Calculated properties

Sr2OsO6 (No. 147)
functional: PBEsol
bulk modulus B_0: 92 GPa

WRuRhPt (No. 47)
functional: PBEsol
bulk modulus B_0: 329 GPa

LiRhS2 (No. 164)
functional: B1WC
calculated min. direct gap: 2.146 eV

Zr2SSeTe2 (No. 156)
functional: r2SCAN+D3(BJ)
cell volume per atom: 27 A^3/atom

NaLaRuH6 (F-43m)
functional: TM
conduction-band effective mass: 0.75 m_0

L12 Pd3Sn (No. 221)
functional: r2SCAN
unit-cell edge length a: 4.001 Å
ρ: 11.36 g cm⁻³
mean nearest-neighbour distance: 2.829 Å
shortest bond length from Sn to its first coordination sphere: 2.829 Å
d_max from Sn to its first coordination shell: 2.829 Å
experiment: a = 3.97 Å (cubic (fcc))

BiInSb2Se6 (Cm)
functional: optB86b-vdW
remark: doubtful: it includes the strain energy of another functional's geometry
E_f: -0.4 eV/atom

Sc2YAlO6 (No. 148)
functional: PBEsol
remark: doubtful
harmonic mean of the directional hole effective masses: 1.460 m_0